Computed values

Q: What does r²SCAN give for intermetallic TbPt2Sn (P63/mmc, No. 194)?
A: The E_form is -1.09 eV atom⁻¹.